{"formula": "polar orthorhombic (Pca21) HfO2 with Be on 3.12% of the cation sites and compensating vacancies on 1.56% of the O sites", "case": "(001) film at 0% biaxial strain, one quasi-random Hf31BeO63 cell, uniform polarization reversal with oxygen crossing the cation planes, through Pbcm", "xc": "r2SCAN+rVV10", "remark": "this method missed its lab check; real films switch at far lower fields", "E_c,int from the path's maximum slope, forward direction [MV/cm]": 25.8, "homogeneous-switching coercive field from the path's steepest slope, backward [MV/cm]": 17.3}
{"formula": "amorphous In-Zn-O with In:Zn = 1:2", "case": "Zn atom (bonded to 4 O; 2.49 Å from the defect) at an O vacancy holding two H (charge +2; as one H on metal and a hydroxyl; the missing O was bonded to 1 In and 3 Zn; nearest metals Zn at 1.7 Å, In at 1.9 Å, Zn at 2.2 Å, Zn at 2.7 Å and In at 3.3 Å)", "xc": "HSE06 on r2SCAN geometries", "remark": "such values missed their lab check; a learned potential made the glass", "⁶⁷Zn C_Q [MHz]": 34.4}
{"formula": "second transition state in the aqueous oxidation of the Si-H bond of Si(SiH3)3-H (a cluster model of silicon) by H2O2", "case": "2 further explicit waters, etchant at 1 mol/L, multistep oxidation; at this point: H-O forms, Si-H breaks and O-O breaks", "xc": "ωB97M-V/SMD//B3LYP-D4", "Wiberg bond index (WBI) for the Si-H bond to the departing group": 0.70, "IAO partial charge of the central Si [e]": 0.35, "leaving H atom charge (IAO) [e]": -0.11}
{"formula": "a shorted capacitor of polar (Pca21) Hf0.5Zr0.5O2 (001) between Si-ended CoSi2(001) electrodes", "case": "16 cation planes thick, ordered alloy, fluorite-type CoSi2 strained to fit the film, abrupt single-domain model, polarization counted from cubic fluorite", "xc": "RPBE on r2SCAN+rVV10 geometries", "remark": "not checked against measurements; the electrode is strained by up to 5.1%", "E_z in the film (+z along the out-of-plane polarization) [MV/cm]": 0.0}
{"formula": "Hf0.5Zr0.5O2 + 3.12 at.% Ba (cation basis), orthorhombic Pbca, antipolar, with 1.56% of O sites empty to balance the dopant charge", "case": "polar-phase (111) in-plane lattice, ε_∥ = -2%, this phase in its lowest-energy epitaxial orientation, single quasirandom Zr16Hf15BaO63 supercell", "xc": "r2SCAN+rVV10", "effective CN of O": 3.3, "mean interatomic distance from O to its bonded neighbors [Å]": 2.125}
{"formula": "surface reaction OH(a) → H(a) + O(a) over Si-terminated Mo3Si(110) precovered by Si at 17.7 per nm²", "case": "slab cell with a surface area of 1.35 nm²", "xc": "optB88-vdW//rev-vdW-DF2", "remark": "not checked against measurements; the surface itself rearranges; the layer rearranges into a lower form than its reference; the search may have missed a lower arrangement of the layer", "ΔE_rxn (species adsorbed separately) [eV]": -0.85}
{"formula": "amorphous InGaZnO4 (cooled at 270 K/ps)", "case": "O atom (bonded to 1 In and 2 Ga; 2.63 Å from the defect) at interstitial H (charge +1; as a hydroxyl; nearest metals Ga at 2.4 Å, Zn at 2.5 Å, Ga at 3.2 Å, Ga at 3.3 Å and In at 3.4 Å)", "xc": "HSE06 on r2SCAN geometries", "remark": "such values missed their lab check; a learned potential made the glass", "¹⁷O quadrupole coupling C_Q (eQV_zz/h) [MHz]": 4.89}
{"formula": "baddeleyite (zirconium oxide)", "case": "vanadium dopant on a Zr site, charge +2, spin 1/2, about C1 symmetry, nucleus: Zr with 7 O at 2.01 to 2.32 Å, 2.15 Å from the atom with the most spin", "xc": "PBEsol on HSE06 geometries", "remark": "not checked against measurements; a lower, rearranged state exists", "quadrupole interaction constant eQV_zz/h for zirconium-91 [MHz]": -26.7}
{"formula": "ordered In0.25Al0.75As", "sg": "P-43m", "case": "C dopant on an Al site (C_Al), alloy with ordered site occupancies", "xc": "HSE06", "remark": "this method missed its lab check", "highest stable charge state [e]": 1}
{"formula": "zinc-blende gallium monoarsenide", "case": "S dopant on an As site adjacent to a Be dopant on a Ga site (S_As–Be_Ga), charge 0, C3v symmetry, local vibrational mode: the highest of 2, 2-fold degenerate", "xc": "HSE06 at r2SCAN's lattice", "vibrational wavenumber in the harmonic approximation using a cell with 64 sites and a single k point [cm^-1]": 487}
{"formula": "free-standing (0001) La2O3 slab (hexagonal, P-3m1) comprising 4 cation layers", "case": "(2×2) cell, 3 × NH substituting O on each face per 53 Å² cell, indexed on a 3.9 × 3.9 × 6.1 Å cell", "xc": "one-shot HSE06 on r2SCAN+rVV10 orbitals and geometries", "remark": "not checked against measurements; sensitive to the arrangement of H; the k-mesh can miss a band edge", "ionisation energy (mean of both faces) [eV]": 5.25, "χ (mean of both faces) [eV]": 0.83, "calculated E_g (counting any surface states) [eV]": 4.4}
{"formula": "Al2O3(0001) (α phase, bare surface)", "case": "ligand transfer O* + CCl4 → O-CCl3* + Cl*, which hands Cl to a top Al atom (originally bonded to 3 O), 1.37 nm² slab cell", "xc": "RPBE//r2SCAN+rVV10", "remark": "not checked against measurements; the saddle may be that of another motion", "ΔE‡ relative to the adsorbed state [eV]": 0.67, "transition-state energy relative to the separated reactants [eV]": 0.77}
{"formula": "sphalerite-type GaN with Be and Sn occupying 12.5% and 12.5% of the cation sublattice, respectively", "case": "relaxed lattice parameters and positions (zero stress), one Ga36Be6Sn6N48 SQS, no configurational averaging", "xc": "PBEsol", "remark": "not checked against measurements", "energy difference from the wurtzite phase, E − E_wurtzite [meV per formula unit]": -15.6}
{"formula": "H2* splitting into 2 H* on Ru(0001) precovered with 3.1 Me-amd per nm²", "case": "1.59 nm² cell, Me-amd: N,N'-dimethylacetamidinate", "xc": "rev-vdW-DF2", "remark": "not checked against measurements; an adsorbed state may be short-lived", "ΔE_rxn (species adsorbed separately) [eV]": -0.81}
{"formula": "2H-phase WS2 (P63/mmc) with 4.17% Ru-for-W substitution (dopant concentration 7.7×10²⁰ cm⁻³)", "case": "bulk layered host, neutral dopants in periodic supercell geometry, lattice held at undoped r2SCAN+rVV10 values, site sym. mm2, w/o SOC", "xc": "r2SCAN on r2SCAN+rVV10 geometries", "remark": "not checked against measurements; another form is close in energy, and other methods may prefer it", "energy of the lowest split conduction-band-edge level in the doped crystal relative to the undoped edge [eV]": -0.355, "unfolded spectral weight of the lowest component of the split conduction band minimum [%]": 11, "energy shift on doping of the second-lowest component of the split conduction band minimum [eV]": -0.199, "spectral weight of the second-lowest sublevel of the split CBM [%]": 11, "shift of the third-lowest component of the split CBM relative to the undoped CBM [eV]": -0.019, "spectral weight of the third-lowest level of the split bottom of the conduction band [%]": 37}
{"formula": "alpha-gallium mononitride", "case": "Ga vacancy adjacent to a Si dopant on a Ga site (V_Ga–Si_Ga), charge -2, C1 symmetry, local vibrational mode: the 5th highest of 6 found about its light atoms, in a phonon gap", "xc": "r2SCAN", "remark": "its lab check passed, but had no case like this; the defect has a further local mode, which wasn't calculated", "harmonic vibrational frequency shift on substituting ³⁰Si for the defect's ²⁸Si [cm^-1]": -5.8}
{"formula": "bare AlN(10-10)", "case": "surface Al atom (bonded to 3 N, and to Xe of the adsorbate; 0.1 Å below the adsorbate-free surface's top heavy atom) beside reacted XeF2 (split into Xe (on Al) and 2 × F (on Al)), coverage 1.08 per nm²", "xc": "PBEsol ΔSCF on r2SCAN+rVV10 geometries", "remark": "its lab check passed, but had no case like this; its calibration, in a metal, may not carry over; other products may be lower", "Al 2p3/2 BE (vs. E_vac of the adsorbate-free surface, one-point calibration to experiment) [eV]": 78.07}
{"formula": "amorphous multicomponent oxide with In, Ga and Zn cations in a mole ratio of 10:1:1", "case": "O atom (bonded to 3 In and 1 Ga at 2.07 to 2.18 Å), undefected host, quenched structure no. 5", "xc": "r2SCAN with semicore states", "remark": "such values missed their lab check; a learned potential made the glass", "¹⁷O quadrupole coupling C_Q (eQV_zz/h) [MHz]": 3.05}
{"formula": "amorphous Nb2O5 network", "case": "reaction Nb-O + HF → Nb-F + H-O of one molecule with one Nb-O bond, one typical bond, r = 2 Å, θ(Nb–O–Nb) = 163°, nearest neighbors of attacked Nb: 6 O, of leaving O: 2 Nb", "xc": "transition-state theory on r2SCAN+rVV10", "remark": "not checked against measurements; a learned potential made the glass; other bonds change too; the search is unsure in glasses with a metal; the attacked bond doesn't fully break; no tunnelling or back reaction", "log10 of the number of reactions per bond per second at 400 °C when equilibrated with the gas at 1 bar": 3.9, "log10 of the number of reactions per bond per second at 900 °C when equilibrated with the gas at 1 bar": 4.6}
{"formula": "titanium(III) nitride", "sg": "Fm-3m", "case": "adsorbed N* on the (100) facet, N at the terrace centre of unreconstructed vicinal (501) (terraces 10.5 Å, step line [010]), one N every 8.4 Å of step, coordination 1 N + 1 Ti, all of the terrace", "xc": "RPBE on rescaled PBEsol geometries", "remark": "not checked against measurements; a single point with large forces left, so relaxing it would change the energy", "relative energy ΔE with respect to the most favorable terrace site [eV]": 0.18}
{"formula": "gaseous Al(allyl)2", "case": "name: bis(allyl)aluminium", "xc": "binary-encounter-Bethe (BEB) theory on G0W0 levels//ωB97X-D3(BJ)", "remark": "not checked against measurements", "total electron-impact ionization cross section at 8 eV [Å²]": 0.234, "total electron-impact ionization cross section at 10 eV [Å²]": 1.07, "total electron-impact ionization cross section at 12 eV [Å²]": 2.27, "total electron-impact ionization cross section at 15 eV [Å²]": 4.66, "total electron-impact ionization cross section at 20 eV [Å²]": 9.19, "total electron-impact ionization cross section at 30 eV [Å²]": 15.4}
{"formula": "sinoite (disilicon dinitride oxide)", "case": "F dopant on an O site adjacent to an Al dopant on a Si site (F_O–Al_Si), defect charge of 0", "xc": "r2SCAN", "⟨q_Bader⟩ over 3 N atoms at 2.2 Å from the defect centre [e]": -2.31, "Bader charge on a single Si atom at 2.5 Å from the defect centre [e]": 3.11, "Bader charge on a single Si atom at 3.1 Å from the defect centre [e]": 3.13, "⟨q_Bader⟩ over 2 Si atoms at 3.3 Å from the defect centre [e]": 3.13, "⟨q_Bader⟩ over 2 N atoms at 3.3 Å from the defect centre [e]": -2.30, "⟨q_Bader⟩ over 2 Si atoms at 3.4 Å from the defect centre [e]": 3.13}
{"formula": "cubic yttrium(III) oxide", "sg": "Ia-3", "case": "Zr dopant on an Y site adjacent to an Al dopant on an Y site (Zr_Y–Al_Y), charge 0, spin 1/2, on the Y site with 6 O at a mean 2.28 Å and the Y site with 6 O at a mean 2.28 Å, about C1 symmetry, nucleus: Al with 4 O at 1.82 to 1.86 Å, part of the defect, 3.26 Å from the atom with the most spin", "xc": "PBEsol on HSE06 geometries", "remark": "the isotropic part lacks core polarization", "²⁷Al Fermi contact coupling A_iso [MHz]": 55.1, "²⁷Al dipolar hyperfine coupling b (A_∥ = a_iso + 2b) [MHz]": 0.50}
{"formula": "gas-phase dissociative ionization e⁻ + AuMe(PMe3) → AuMe⁺ + PMe3 + 2 e⁻", "xc": "CCSD(T)//ωB97X-D3(BJ)", "remark": "not checked against measurements", "thermodynamic energy threshold E_thr at 0 K [eV]": 11.46}
{"formula": "amorphous multicomponent oxide with In, Ga and Zn cations in a mole ratio of 1:2:1", "case": "O atom (neighbours Ga at 1.84 Å (which has 5 O), Ga at 1.87 Å (4 O), Zn at 2.33 Å (6 O)), quenched structure 7, no defects, broadening of 1 eV, energy axis shifted so the ZnO peak matches experiment", "xc": "LAK with a full core hole on r2SCAN geometries", "remark": "such values missed their lab check; a learned potential made the glass", "O K-edge absorption onset at a cross section of 0.25 Mb [eV]": 531.87, "O K-edge XAS intensity-weighted average energy (IWAE, 528–548 eV) [eV]": 538.34, "O K-edge NEXAFS peak position (1st of 2) [eV]": 534.0, "O K-edge NEXAFS peak energy (2nd peak out of 2) [eV]": 536.9}
{"formula": "4H-carborundum", "sg": "P63mc", "case": "Ru dopant on a Si site (Ru_Si), 4H polytype, charge +1, spin 1/2, on the hexagonal site of Si, about C1 symmetry, nucleus: Ru with 4 C at 1.95 to 1.97 Å, part of the defect and with the most spin", "xc": "PBEsol on HSE06 geometries", "remark": "not checked against measurements; sensitive to the k-mesh; rough, as it's sensitive to the k-mesh; the sign means little, as η is near 1", "C_Q(¹⁰¹Ru) [MHz]": -142}
{"formula": "O/NiAl(100) adlayer system with atomic O on the Al termination", "case": "slab cell with a surface area of 1.0 nm²", "xc": "rev-vdW-DF2", "remark": "not checked against measurements", "E_form per adsorbate (mean, 1.0 nm⁻², O2(g) reference) [eV]": -4.24}
{"formula": "Ti3SiC2", "sg": "P63/mmc", "case": "Cr migration by the vacancy mechanism, on Si's site, paired with a vacancy of Si", "xc": "RPBE on r2SCAN geometries", "remark": "the same calculation in r2SCAN missed its lab check; diffusion in real samples may be far faster", "activation energy of diffusion with equilibrium vacancies, referenced to bulk Si [eV]": 2.72}
{"formula": "amorphous In-Ga-O with In:Ga = 1:2", "case": "O atom (neighbours Ga at 1.81 Å (which has 4 O), Ga at 1.83 Å (4 O), Ga at 2.04 Å (4 O); 2.42 Å from the defect) at an O vacancy holding two H (charge 0; as two H on metals; the missing O was bonded to 1 In and 2 Ga; nearest metals Ga at 2.0 Å, Ga at 2.2 Å, In at 2.3 Å, Ga at 2.8 Å and Ga at 3.5 Å)", "xc": "r2SCAN", "remark": "not checked against measurements; a learned potential made the glass; with the core hole its sign may differ", "O 1s BE shift (initial state only) vs. mean O BE of the defect-free film [eV]": -0.16, "O 1s binding energy shift in the initial-state approximation, relative to the same atom without the defect [eV]": -0.51}
{"formula": "the reaction CH3CHCH* → CH3CCH* + H* on Ir(100)", "xc": "optB88-vdW//rev-vdW-DF2", "remark": "the same calculation in rev-vdW-DF2 missed its lab check", "activation barrier relative to the adsorbed reactant [eV]": 0.11}
{"formula": "wurtzite-type GaN with calcium substituted on 25% and niobium on 12.5% of the cation sites", "case": "0 GPa, Ga30Ca12Nb6N48 quasirandom supercell, single configuration, one polar domain", "xc": "r2SCAN+rVV10", "remark": "not checked against measurements", "stiffness coefficient C11 [GPa]": 207, "stiffness coefficient C12 [GPa]": 100, "stiffness coefficient C13 [GPa]": 87, "stiffness coefficient C33 [GPa]": 156, "stiffness coefficient C44 [GPa]": 42}
{"formula": "TiSi2", "sg": "Cmcm", "case": "Hf on Ti's site", "xc": "RPBE on r2SCAN geometries", "remark": "not checked against measurements", "solution energy of Hf relative to bulk Hf and bulk Ti [eV]": 0.20}